Computed values

With PBEsol, we obtain for MgO4SnZn (Imma) (ε_biax = +3% in the (001) plane) a volume of 12.0 Å³ per atom.

With PBE, we obtain for HgLa4Se8Zn (I-4) (ε_biax = +2% in the (001) plane) a volume of 33.0 Å³ per atom.

With PET-OMat-S (machine-learned potential), we obtain for CoGeMn (P63/mmc) (ε_biax = +1% in the (0001) plane) a volume of 12.5 Å³ per atom.

Calculations on PtSe6Sn2 (P-3m1) (at 6 gigapascals) with PBE+D3(BJ) yield a change in volume of -10.00 %.

With PBE+D3+U, we obtain for O2SnZn (P4mm) (at 2 gigapascals) (remark: doubtful) a hole mass (harmonic mean over directions) of 0.604 m_e.

Calculations on NbO8TaY2 (P2) (uniaxial [010] strain of +3%, laterally clamped) with PBE (remark: doubtful) yield a mean electron mass of 3.32 electron masses.

Calculations on C7Ge (P-43m) (ε_biax = +1% in the (001) plane) with PBEsol yield a hole mass (harmonic mean over directions) of 0.338 m_e, an energy relative to the unstrained cell of 3.331 meV/atom and a mean in-plane stress, positive in tension of 7.565 GPa.

With r²SCAN, we obtain for La3O7Ta (C2221) (remark: doubtful: it includes the strain energy of another functional's geometry) an energy of formation of -3.70 eV per atom.